DFT results

1. amorphous InGaZnO₄ generated with a cooling rate of 3 K/ps, Zn atom (bonded to 4 O; 3.69 Å from the defect) at an O vacancy (charge +2; the missing O was bonded to 2 In, 1 Ga and 1 Zn; nearest metals In at 2.4 Å, In at 2.5 Å, Zn at 2.5 Å, Ga at 2.9 Å and Ga at 3.4 Å): HSE06 on r²SCAN geometries (remark: such values missed their lab check; a learned potential made the glass; the sign means little, as η is near 1) quadrupole coupling C_Q of ⁶⁷Zn -35.7 MHz